Computed values

DFT (PBE) gives the Fe-Pt-Ni compound Fe<sub>2</sub>PtNi<sub>9</sub> in #123 (biaxial ε<sub>∥</sub> = +3%, (001) plane) a computed electronic band gap of 0.0 eV.

DFT (PBE) predicts that KNaZn<sub>2</sub>F<sub>6</sub> (potassium sodium zinc fluoride) in #225 (-1.5% strain applied along the [001] axis) has a mass density of 3.732 g/cm^3, a ⟨d<sub>NN</sub>⟩ of 2.206 Å, a distance from potassium to the closest atom in its first coordination shell of 2.881 Å, a longest K bond length in the first coordination shell of 2.909 Å and an average transverse strain of 0.420 %.

DFT (PBEsol) predicts that Pb<sub>3</sub>HfTi<sub>2</sub>O<sub>9</sub> (lead hafnium titanium oxide) in #65 has a cell volume per atom of 13 Å³ per atom.

DFT (PBE) gives InGa3AlSb5 in Imm2 (-1.2% biaxial strain in the (001) plane) a ⟨σ<sub>∥</sub>⟩ (tension positive) of -0.891 GPa.

DFT (PBEsol) gives MgScAlO4 in R3m (+1.5% biaxial strain in the (0001) plane) a computed electronic band gap of 4.0 eV.

DFT (PBEsol) gives NiLa<sub>2</sub>SiSe<sub>6</sub> in #123 (at the lattice parameters of La<sub>2</sub>NiSiS<sub>6</sub>) a ⟨d<sub>NN</sub>⟩ of 2.427 Å and an average distance from the Se site to its 2 nearest neighbors of 2.263 Å.

DFT (r2SCAN) gives Cu<sub>2</sub>FeSnSe<sub>4</sub> (CFTSe) in #121 (+1.5% (001) biaxial strain, out-of-plane dimension fixed) a D(E) averaged from about 0.4 eV below to about 0.4 eV above E<sub>F</sub> of 0.265 states/eV per atom and a largest on-site spin moment of 3.226 μ_B.

revTPSS gives TiMg<sub>2</sub>GeO<sub>6</sub> in #146 (biaxial ε<sub>∥</sub> = +1%, (0001) plane) a computed electronic band gap of 3.3 eV.

vdW-DF2 gives AuCuSb in P4/nmm a D(E) averaged from about 0.2 eV below to about 0.2 eV above E<sub>F</sub> of 0.329 states/eV per atom.

DFT (PBE) gives ordered CdSe<sub>0.5</sub>Te<sub>0.5</sub> in #166 (remark: doubtful) a length of lattice vector c of 20.77 Å.

DFT (r2SCAN) predicts that palladosilicide (palladium silicide) has a D(E) averaged from about 0.2 eV below to about 0.2 eV above E<sub>F</sub> of 0.199 states/eV per atom.

GW (G0W0@PBE) gives CsBr in Fm-3m (on the lattice of RbBr) a computed E<sub>g</sub> (direct) of 6.924 eV. In the lab, unstrained CsBr (CsCl type, Pm-3m) shows a band gap of 7.3 eV (mostly low-temperature values).